First-principles data

PBE0@PBE gives a two-dimensional (2D) nanosheet of SbInSeTe2 (No. 160) (1 layer thick) (remark: doubtful) an E_vac − E_CBM of 3.80 eV.
DFT (r2SCAN) predicts that neutral V(Fe) in Zr4FeCu3 (No. 123) (32-site supercell) has an average nearest-neighbor outward relaxation at the defect site of -0.040 angstrom and a largest host-atom relaxation distance of 0.167 angstrom.
HSEsol predicts that neptunium trichloride (No. 176) has a computed energy gap of 2.93 eV.
DFT-PBEsol gives a neutral N vacancy (next to 2 Hf and 4 Ti) in HfTi4C2N3 (C2/m) (30-atom cell, from the pure elements) a formation energy of 2.91 eV.
DFT (r2SCAN) predicts that MnNi5P (No. 123) has a unit cell dimension a of 3.567 angstrom and a unit cell dimension c of 6.247 angstrom.
SOGGA gives neutral Pd(Hf) in HfPdNiAl (No. 186) (32-atom simulation cell, with respect to the elemental phases) (remark: doubtful: it includes the strain energy of another functional's geometry) a formation energy of 1.96 eV.
DFT-PBEsol predicts that Cr2Ti4TaNbN8 (C2/m) has a total magnetic moment per atom of 0.17 μ_B/atom.
hybrid DFT (HSE06) gives a WRu12(001) slab (No. 204) (film 3.6 angstroms in thickness) (remark: doubtful: it includes the strain energy of another functional's geometry) a surface energy γ of 2.85 J/m^2.
hybrid DFT (HSE06) predicts that Ru(Co) in a sheet of cobalt dioxide (site fraction 1/12) has an electronic density of states near the Fermi level (within about 0.4 eV) of 0.000 states/eV per atom, a net spin magnetization integrated over the cell of 13 Bohr magnetons and a largest single-site spin moment (m_max) of 1.888 Bohr magnetons.
r²SCAN+D3(BJ)-ATM gives a copper germanium selenide(010) slab (No. 36) (film 10.1 angstroms in thickness) a valence band maximum below the vacuum level of 4.94 eV.
DFT (r2SCAN) gives Sr2Pt2GaSn3 (No. 1) an electronic density of states near the Fermi level (within about 0.4 eV) of 0.336 states/eV per atom.
vdW-DF3-opt1 gives a film, in (100) orientation, of CaPdAuGa2 (approximately 8 Å thick, indexed in the unit cell of the ordered structure) an electron work function of 4.06 eV.